First-principles data

formula & space group & case & functional & remark & result \\
\hline
Co1 Mo1 Ni2(001) & Cmcm & 8.3 Å film & HSE06 & doubtful: it includes the strain energy of another functional's geometry & surface energy σ 2.5 J/m² \\
Ca3 Co1 In3 Sn2 & P$\bar{6}$2m & Cd substituting for Sn (Cd$_{\mathrm{Sn}}$), 1 in 6 & PET-OMat-S (machine-learned potential) & - & substitution energy 0.4 eV \\
Ag1 Fe1 Zr4 & P4/mcc & - & AM05 & - & D(E) averaged from about 0.4 eV below to about 0.4 eV above E$_F$ 1.222 states/eV per atom \\
InAlTeS2 & Cm & - & rVV10 & - & direction-averaged hole mass m$_h$ (harmonic mean) 0.523 m_0; shear modulus (VRH average) 14.25 GPa; isotropic Young's modulus in the Voigt–Reuss–Hill (VRH) scheme 37.45 GPa; maximum phonon frequency at Γ (simulation cell) 451.7 cm-1; enthalpy of mixing ΔH$_{mix}$ from the Cmc21 end members InAlS$_3$ and InAlTe$_3$ 48.33 meV/atom; Hill-averaged Poisson ratio 0.314 \\